First-principles data

PBE0-D3(BJ) on r2SCAN+rVV10 geometries gives the reaction Si-Si + HBr → Si-Br + H-Si of one molecule with one Si-Si bond in SiOₓ (amorphous, x = 1.75, cell formula Si40O70) (at one 2.37 Å bond picked for a low transition state, with the attacked Si bonded to 3 O and 1 Si, and the leaving Si to 3 O and 1 Si at angles of 107°, 110° and 112° to the bond) (remark: the glass is a bond-switching model) a calculated gap of the cell at Γ (before the molecule comes) of 6.54 eV, a calculated gap of the cell at Γ (with the molecule beside it, before it reacts) of 6.55 eV, a calculated gap of the cell at Γ (at the transition state) of 5.95 eV and a calculated gap of the cell at Γ (in the product) of 6.72 eV.